Computed values

Compound	System	Functional	Remark	Result
an isolated pair of neutral Br and Cs atoms	lowest electronic state found, relative to the separate atoms	scalar-relativistic Hartree-Fock	not checked against measurements	interaction energy ΔE_int at 0.7 Å 965.5 eV; interaction energy ΔE_int at 0.8 Å 590.5 eV; interaction energy ΔE_int at 0.9 Å 376.4 eV; interaction energy ΔE_int at 1 Å 251.5 eV; interaction energy ΔE_int at 1.1 Å 173.7 eV; interaction energy ΔE_int at 1.2 Å 121.9 eV
gaseous NbF5	name: niobium pentafluoride	binary-encounter-Bethe (BEB) theory on Hartree-Fock orbitals with an ωB97M-V threshold	not checked against measurements; Hartree-Fock's electronic state may differ from DFT's	total electron ionization (EI) cross-section maximum 7.94 Å²; electron energy at the peak of the ionisation cross section 126 eV
slab model of the monoclinic HfO₂ (-101) surface (P21/c, free-standing, 8 cation layers)	with 3 H2O taken up on each face per 35 Å² cell	r2SCAN+rVV10	not checked against measurements; sensitive to the arrangement of H	mean bond distance of OH bridging 3 cations on the side with the higher vacuum level 2.22 Å; average Bader charge of OH bonded to 3 cations on the surface with the higher vacuum level -0.68 e; average bond length of H₂O bonded to 1 cation on the surface with the higher vacuum level 2.24 Å; mean QTAIM charge of H₂O bonded to 1 cation at the surface with the higher vacuum energy level -0.01 e
AlEt3 adsorbed on β-Si3N4(0001) with 6.0 OH and 6.0 NH per nm²	coverage 0.67 per nm², intact	r2SCAN+rVV10	the surface is metastable, as it has a lower form	Bader charge on the adsorbate (net, positive for electron loss) 0.05 e; vacuum level shift ΔE_vac due to adsorption 0.11 eV
2H-WSe₂	Ge substitutional on W	r2SCAN+rVV10 with HSE06 band edges	-	zero-phonon line energy E_ZPL for capture of a hole by the defect with charge -2 0.92 eV; Franck–Condon shift for hole capture at charge -2 0.11 eV; average phonon energy for hole capture in charge state -2 11 meV; lower limit on the Huang–Rhys factor for hole capture by a center of charge -2 9.7; classical barrier ΔEb for non-radiative hole capture in the -2 charge state 1.54 eV; emission bandwidth at 300 K for hole capture by a center of charge -2 0.18 eV
the gas-phase ion-pair formation e⁻ + BMe3 → BMe2⁺ + CH3⁻ + e⁻	-	B2GP-PLYP-D3(BJ)//ωB97X-D3(BJ)	not checked against measurements	thermodynamic threshold energy at 0 K 10.36 eV
InGaZnO₄ (amorphous, quench rate = 3 K/ps)	In atom (neighbours O at 2.04, 2.07, 2.11 and 2.11 Å; nearest metal Zn at 3.16 Å; 3.92 Å from the defect) at an O vacancy (charge +2; the missing O was bonded to 3 Ga; nearest metals Ga at 1.7 Å, Ga at 2.1 Å, Ga at 2.7 Å, Ga at 2.7 Å and In at 3.3 Å)	DFT-r2SCAN	such values missed their lab check, which had only other elements; a learned potential made the glass; includes a lasting rearrangement of the glass	¹¹⁵In nuclear quadrupole coupling constant (C_Q) -217 MHz; asymmetry parameter of the nuclear quadrupole interaction 0.24
gaseous CH3OCH2CHCH3	-	ωB97M-V//ωB97X-D3(BJ)	not checked against measurements	adiabatic IP (cation undergoes rearrangement) 5.90 eV
isolated slab with 8 metal-atom layers built from bulk ferroelectric Pca21 ZrO₂ in the (101) orientation	polar axis c, with 1 H2O taken up on each face per 37 Å² cell	r2SCAN+rVV10	not checked against measurements; it may have no barrier to the lower form; only metastable	bond length averaged over cation layer 1 counting inward from the face toward which the polarization points 2.077 Å; bond length averaged over cation layer 2 counting inward from the face toward which the polarization points 2.140 Å; bond length averaged over cation layer 3 counting inward from the face toward which the polarization points 2.143 Å; bond length averaged over cation layer 4 counting inward from the face toward which the polarization points 2.140 Å; bond length averaged over cation layer 5 counting inward from the face toward which the polarization points 2.135 Å; bond length averaged over cation layer 6 counting inward from the face toward which the polarization points 2.140 Å
amorphous multicomponent oxide with In, Ga and Zn cations in a mole ratio of 5:1:3	O atom (bonded to 1 In, 1 Ga and 1 Zn; 1.89 Å from the defect) at an O vacancy holding two H (charge +2; as one H on metal and a hydroxyl; the missing O was bonded to 3 In and 1 Ga; nearest metals Ga at 1.8 Å, In at 2.3 Å, In at 2.3 Å, In at 2.3 Å and In at 3.5 Å)	LAK on r2SCAN geometries	such values missed their lab check; a learned potential made the glass	electric quadrupole coupling constant C_Q of the O-17 nucleus 4.40 MHz
gaseous Rh(hfac)	name: (hexafluoroacetylacetonato)rhodium	B2GP-PLYP-D3(BJ)//ωB97X-D3(BJ)	not checked against measurements; a ground state's spin is unsure; spin-contaminated	vertical EA 1.64 eV
gaseous Si(CH2Ph)F3	name: (benzyl)trifluorosilane	ωB97M-V//ωB97X-D3(BJ)	not checked against measurements; the ion is at best metastable	vertical detachment energy of the anion 1.38 eV